| Formula | Case | Functional | Remark | Result |
|---|---|---|---|---|
| methylated amorphous SiO2 with 2.8 × 10¹⁴ Si-CH3/cm² and 1.4 × 10¹⁴ OH/cm² (SiOCH model) | reaction O-H* + Ru(C6H6)(chd) → O-Ru(C6H6)(chd·H)* (Ru(C6H6)(chd) = (benzene)(1,3-cyclohexadiene)ruthenium) at a full inhibitor layer of (dimethylamino)trimethylsilane (bound by SiMe3(NMe2) + H* → SiC3H9* + C2H7N; 0.7 per nm²), 1.45 nm² cell, gas at 10 Pa | transition-state theory on optB88-vdW//r²SCAN+rVV10 | not checked against measurements; one patch of a glass that a learned potential made; the slab may have a lower form; with estimated vibrations | Arrhenius E_a of the reaction from the adsorbed state at 250 °C 1.55 eV; lg(k/s⁻¹) for the reaction starting from the adsorbed state, 250 °C -3.4; base-10 logarithm of the reverse rate coefficient in s⁻¹ at 250 °C 3.0; log10 of the one-way (forward) rate per site in s⁻¹ at 250 °C, with no reverse reaction -10.2 |
| bare W(110) | reaction HfCp(NMe2)3 → C11H22HfN3* + H* (by C-H scission; HfCp(NMe2)3 = (cyclopentadienyl)tris(dimethylamido)hafnium) at a full inhibitor layer of bis(dimethylamino)dimethylsilane (bound by SiMe2(NMe2)2 → SiC4H12N* + C2H6N*; 1.3 per nm²), less one molecule per cell,, 1.48 nm² cell, gas at 10 Pa | transition-state theory on r²SCAN+rVV10 | not checked against measurements; an unconfirmed saddle; with estimated vibrations | Arrhenius E_a of the reaction from the adsorbed state at 250 °C 0.50 eV; log10 of the prefactor of the reaction from the adsorbed state in s⁻¹ at 250 °C 13.1; lg(k/s⁻¹) for the reaction starting from the adsorbed state, 250 °C 8.3; base-10 logarithm of the reverse rate coefficient in s⁻¹ at 250 °C 2.2; log10 of the reactive sticking probability at 250 °C 0.0 |
| amorphous Al2O3 film surface with an areal OH density of 7.2/nm² | reaction C3H9OSi* + H2O → C3H10OSi + OH* at a full inhibitor layer of (dimethylamino)trimethylsilane (bound by SiMe3(NMe2) + H* → SiC3H9* + C2H7N; 2.7 per nm²), 1.11 nm² cell, gas at 10 Pa | transition-state theory on rev-vdW-DF2//r²SCAN+rVV10 | r2SCAN+rVV10 missed its lab check on layers' densities and losses; a higher saddle may lie on the way; one patch of a glass that a learned potential made; other bonds change too; the slab has a lower form | Arrhenius E_a of the reaction from the adsorbed state at 250 °C 1.13 eV; lg(k/s⁻¹) for the reaction starting from the adsorbed state, 250 °C 1.7; base-10 logarithm of the reverse rate coefficient in s⁻¹ at 250 °C 5.5; log10 of the reactive sticking probability at 250 °C -8.8 |
| clean Ru(0001) surface | reaction Ru(EtCp)2 → C14H17Ru* + H* (by C-H scission; Ru(EtCp)2 = bis(ethylcyclopentadienyl)ruthenium) at a full inhibitor layer of trichloro(propyl)silane (bound by Si(nPr)Cl3 → SiC3H7Cl* + 2 Cl*; 1.3 per nm²), 1.57 nm² cell, gas at 10 Pa | transition-state theory on optB88-vdW//r²SCAN+rVV10 | not checked against measurements; from a constrained structure, not a true saddle; the inhibitors move aside, over an unknown barrier; with estimated vibrations | Arrhenius E_a of the reaction from the adsorbed state at 250 °C 0.55 eV; lg(k/s⁻¹) for the reaction starting from the adsorbed state, 250 °C 7.8; base-10 logarithm of the reverse rate coefficient in s⁻¹ at 250 °C 1.4; log10 of the reactive sticking probability at 250 °C 0.0 |
| a-Si3N4 with 4.3 NH2/nm² and 4.3 NH/nm² | reaction [C5H9O2]* + Mo(CO)6 → [C5H9O2]Mo(CO)5* + CO at a full inhibitor layer of pivalic acid (bound by tBuCOOH + NH2* → C5H9O2* + NH3; 3.4 per nm²), 1.16 nm² cell, gas at 10 Pa | transition-state theory on optB88-vdW//r²SCAN+rVV10 | not checked against measurements; from a constrained structure, not a true saddle; its edge-sharing tetrahedra may be unusually reactive; one patch of a glass that a learned potential made; the slab has a lower form; with estimated vibrations | Arrhenius E_a of the reaction from the adsorbed state at 250 °C 1.73 eV; lg(k/s⁻¹) for the reaction starting from the adsorbed state, 250 °C -4.4; base-10 logarithm of the reverse rate coefficient in s⁻¹ at 250 °C 12.5; log10 of the reactive sticking probability at 250 °C -17.1 |